Calculated properties

When a Zn atom (with a share of the trapped electrons; neighbours O at 1.87 and 1.95 Å; nearest metal Ga at 2.51 Å; 1.34 Å from the defect) at an O vacancy (charge 0; the missing O was bonded to 2 Ga and 1 Zn; nearest metals Zn at 1.3 Å, Ga at 1.6 Å, Ga at 1.7 Å, Ga at 3.5 Å and In at 3.8 Å) in low-density a-InGaZnO4 (ρ = 4.75 g/cm³) is calculated with HSE06 ΔSCF on r²SCAN geometries (remark: not checked against measurements; a learned potential made the glass), the core-level Zn 2p binding-energy shift (relative to its element's mean in the defect-free film) is 0.47 eV.